Calculated properties

HSE06 at r2SCAN's lattice predicts that a Nᵢ-P_{N} pair in wurtzite GaN (C1 geometry, q = +1) has an average distance between the defect P atom and 2 neighboring N atoms of 1.758 Å and an average distance between the defect N atom and 3 neighboring Ga atoms of 1.906 Å.